formula & symmetry & system & functional & energy of the cheapest swap of two unlike atoms [eV] \\
\hline
Y$_3$Fe$_5$Al$_{19}$ & Cmcm & elements: metals & r²SCAN & 0.62 \\